## Cu2BeGeS4 (I-42m)
DFT (r2SCAN) results
lattice thermal conductivity along a at 300 K by the Boltzmann equation in r2SCAN: 9.48 W/(m K)
lattice thermal conductivity along b at 300 K by the Boltzmann equation in r2SCAN: 9.48 W/(m K)
lattice thermal conductivity along c at 300 K by the Boltzmann equation in r2SCAN: 8.62 W/(m K)
free path beyond which half of the heat is carried at 300 K by the Boltzmann equation in r2SCAN: 127.2 nm
mean lattice thermal conductivity with one isotope of each element at 300 K by the Boltzmann equation in r2SCAN: 9.33 W/(m K)
share of the heat-carrying phonons' scattering that is by four-phonon collisions at 300 K by the Boltzmann equation in r2SCAN: 11.5 %

## CsLaTe₂ (R3̄m)
r²SCAN+rVV10 results
lattice thermal conductivity along a at 300 K by the Boltzmann equation in r2SCAN: 2.08 W/(m K)
lattice thermal conductivity along b at 300 K by the Boltzmann equation in r2SCAN: 2.08 W/(m K)
lattice thermal conductivity along c at 300 K by the Boltzmann equation in r2SCAN: 1.68 W/(m K)
free path beyond which half of the heat is carried at 300 K by the Boltzmann equation in r2SCAN: 16.0 nm
mean lattice thermal conductivity with one isotope of each element at 300 K by the Boltzmann equation in r2SCAN: 1.96 W/(m K)
share of the heat-carrying phonons' scattering that is by four-phonon collisions at 300 K by the Boltzmann equation in r2SCAN: 10.2 %

## BaSiO₃ (P1̄)
DFT (r2SCAN) results
lattice thermal conductivity along a at 300 K by the Boltzmann equation in r2SCAN: 1.11 W/(m K)
lattice thermal conductivity along b at 300 K by the Boltzmann equation in r2SCAN: 1.15 W/(m K)
lattice thermal conductivity along c at 300 K by the Boltzmann equation in r2SCAN: 1.05 W/(m K)
free path beyond which half of the heat is carried at 300 K by the Boltzmann equation in r2SCAN: 11.2 nm
mean lattice thermal conductivity with one isotope of each element at 300 K by the Boltzmann equation in r2SCAN: 1.16 W/(m K)
share of the heat-carrying phonons' scattering that is by four-phonon collisions at 300 K by the Boltzmann equation in r2SCAN: 9.9 %

## orthorhombic LaGaO₃ (Pnma)
DFT (r2SCAN) results
lattice thermal conductivity along a at 300 K by the Boltzmann equation in r2SCAN: 4.88 W/(m K)
lattice thermal conductivity along b at 300 K by the Boltzmann equation in r2SCAN: 3.86 W/(m K)
lattice thermal conductivity along c at 300 K by the Boltzmann equation in r2SCAN: 5.34 W/(m K)
free path beyond which half of the heat is carried at 300 K by the Boltzmann equation in r2SCAN: 25.8 nm
mean lattice thermal conductivity with one isotope of each element at 300 K by the Boltzmann equation in r2SCAN: 4.71 W/(m K)
share of the heat-carrying phonons' scattering that is by four-phonon collisions at 300 K by the Boltzmann equation in r2SCAN: 7.0 %

## ScInS₃ (Cmc2₁)
r²SCAN+rVV10 results
lattice thermal conductivity along a at 300 K by the Boltzmann equation in r2SCAN: 8.29 W/(m K)
lattice thermal conductivity along b at 300 K by the Boltzmann equation in r2SCAN: 1.39 W/(m K)
lattice thermal conductivity along c at 300 K by the Boltzmann equation in r2SCAN: 6.02 W/(m K)
free path beyond which half of the heat is carried at 300 K by the Boltzmann equation in r2SCAN: 60.8 nm
mean lattice thermal conductivity with one isotope of each element at 300 K by the Boltzmann equation in r2SCAN: 5.25 W/(m K)
share of the heat-carrying phonons' scattering that is by four-phonon collisions at 300 K by the Boltzmann equation in r2SCAN: 10.9 %

## CsErZnTe3 (Cmcm)
DFT (r2SCAN) results
lattice thermal conductivity along a at 300 K by the Boltzmann equation in r2SCAN: 1.54 W/(m K)
lattice thermal conductivity along b at 300 K by the Boltzmann equation in r2SCAN: 0.36 W/(m K)
lattice thermal conductivity along c at 300 K by the Boltzmann equation in r2SCAN: 0.87 W/(m K)
free path beyond which half of the heat is carried at 300 K by the Boltzmann equation in r2SCAN: 12.6 nm
mean lattice thermal conductivity with one isotope of each element at 300 K by the Boltzmann equation in r2SCAN: 0.93 W/(m K)
share of the heat-carrying phonons' scattering that is by four-phonon collisions at 300 K by the Boltzmann equation in r2SCAN: 14.3 %

## PbSb₂Te₄ (R3̄m)
r²SCAN+rVV10 results
lattice thermal conductivity along a at 300 K by the Boltzmann equation in r2SCAN: 1.31 W/(m K)
lattice thermal conductivity along b at 300 K by the Boltzmann equation in r2SCAN: 1.31 W/(m K)
lattice thermal conductivity along c at 300 K by the Boltzmann equation in r2SCAN: 0.56 W/(m K)
free path beyond which half of the heat is carried at 300 K by the Boltzmann equation in r2SCAN: 8.9 nm
mean lattice thermal conductivity with one isotope of each element at 300 K by the Boltzmann equation in r2SCAN: 1.06 W/(m K)
share of the heat-carrying phonons' scattering that is by four-phonon collisions at 300 K by the Boltzmann equation in r2SCAN: 11.0 %

## Mg2CdTe3 (Cc)
r²SCAN+rVV10 results
lattice thermal conductivity along a at 300 K by the Boltzmann equation in r2SCAN: 4.76 W/(m K)
lattice thermal conductivity along b at 300 K by the Boltzmann equation in r2SCAN: 4.12 W/(m K)
lattice thermal conductivity along c at 300 K by the Boltzmann equation in r2SCAN: 4.76 W/(m K)
free path beyond which half of the heat is carried at 300 K by the Boltzmann equation in r2SCAN: 155.1 nm
mean lattice thermal conductivity with one isotope of each element at 300 K by the Boltzmann equation in r2SCAN: 4.54 W/(m K)
share of the heat-carrying phonons' scattering that is by four-phonon collisions at 300 K by the Boltzmann equation in r2SCAN: 18.0 %